Formula & Case & Theory & Remark & Result \\
\hline
cubic CsPbF$_3$(100)/tetragonal Ba$_2$ZrO$_4$(001) heterojunction & - & r2SCAN+rVV10 with HSE06 band edges & - & E$_v$(CsPbF$_3$) - E$_v$(Ba$_2$ZrO$_4$) 1.29 eV \\
RhTe on AlN(0001) & - & r2SCAN with HSE06 band edges & this method failed its lab check & n-type SBH 1.95 eV; p-type SBH 3.66 eV \\
Pnma YScO3(100) on Im-3m W(110) & - & r2SCAN+rVV10 & carriers leaked into the film; an idealized interface; this method failed its lab check & reciprocal of the frozen-ion interface capacitance per unit area -1.8 m²/F; ΔEOT in the optical (ion-clamped) limit -0.6 Å \\
Pd$_2$Ge–GaN(0001) interface & - & r²SCAN & - & interface energy E$_{int}$ 1.85 J m⁻² \\
cubic ErNiSb(110)/tetragonal AgInS$_2$(101) heterojunction & - & r2SCAN+rVV10 with HSE06 band edges & 4f levels left out & E$_v$(ErNiSb) - E$_v$(AgInS$_2$) 1.20 eV; E$_c$(ErNiSb) - E$_c$(AgInS$_2$) 0.15 eV \\
tetragonal InGaP$_2$(100) [zincblende (110)]/tetragonal ZnSiAs$_2$(110) junction & - & r2SCAN+rVV10 & - & work of separation 1.87 J m⁻²; d$_{min}$ across the interface 2.27 Å; interface dipole potential step 0.11 eV \\
C_Ge substitutional impurity at the TiGe$_2$(010)∥Ge(001) interface & incorporated dose: 1.24x10^14 at/cm2 & r²SCAN & another sort of site lies lower; the contact is strongly strained; an idealized interface; this method failed its lab check & energy with respect to the main interfacial site when replacing Ge in the germanium interior 1.73 eV; relative energy (Ge site in the 7th atomic layer of Ge vs. main interface site) 1.68 eV; energy at the substitutional site in the third Ge atomic layer relative to the main interface site 1.07 eV; relative energy E$_{rel}$ on a lattice site in the 1st atomic plane of Ge (main interface site taken as zero) 1.40 eV; ΔE vs. main interface site (Ge site, TiGe$_2$ atomic layer 1) 0.00 eV; E(Ge site, 2nd TiGe$_2$ atomic layer) − E(main interface site) 0.64 eV \\
TiIr on InAlAs2(001) & - & r2SCAN with HSE06 band edges & this method failed its lab check & n-type SBH 0.44 eV; p-type SBH 0.92 eV \\
cubic BP(110)/tetragonal TmOI(001) heterojunction & - & r2SCAN+rVV10 with HSE06 band edges & 4f levels left out & E$_v$(BP) - E$_v$(TmOI) 0.39 eV; E$_c$(BP) - E$_c$(TmOI) -1.67 eV \\
P-4m2 InGaP2(100) [zincblende (110)] on Pm-3m SrTiO3(110) & - & r2SCAN+rVV10 & - & work of separation 1.19 J m⁻²; minimum atom–atom distance between film and substrate 2.21 Å; interface dipole barrier 1.11 eV \\
monoclinic MoTe$_2$(001)/rhombohedral ZnSnF$_6$(01$\bar{1}$2) junction & - & r2SCAN+rVV10 & - & minimum atom–atom distance between film and substrate 2.90 Å; interface dipole barrier -1.17 eV \\
H-doped Ag at 400 K & - & r²SCAN & - & grain boundary segregation free energy -0.004 eV; segregation energy at the most favorable site -0.237 eV; solute-induced volume change ΔV per solute atom 3.135 Å3 \\
amorphous SiO2/largely crystalline HfO2 with an oxide layer of 75% W and 25% Ce & - & r2SCAN with HSE06's opening & a learned potential made the glass & calculated slab band gap 2.736 eV \\
cubic ScPt$_3$(100)/cubic SrMg(100) junction & - & r2SCAN+rVV10 & - & work of separation 3.60 J m⁻²; minimum atom–atom distance between film and substrate 2.54 Å; work function of ScPt$_3$ minus that of SrMg 1.86 eV \\
crystalline IrV on an a-Al$_2$O$_3$ substrate, interfacial oxygen 7 nm⁻² & - & r²SCAN & a learned potential made the glass; this method failed its lab check & effective metal work function 5.554 eV \\
Pnma Ir2Si(010) on Fm-3m CoSi2(110) & - & r2SCAN+rVV10 & - & work of separation 4.46 J m⁻²; minimum atom–atom distance between film and substrate 2.32 Å; work function of Ir$_2$Si minus that of CoSi$_2$ 0.23 eV \\